{"compound": "SiO₂/Si(111) (model 2)", "system": "Si dangling bond (backed by three Si, a centre of the Pb family) near the interface, d_int = 1.6 Å (in Si, from interface #1)", "method": "r2SCAN meta-GGA", "remark": "one site in one model; one charge is only metastable; the same calculation in HSE06 failed its lab check", "Fermi energy relative to the Si VBM at which charge states +1 and 0 are equally stable [eV]": -0.19}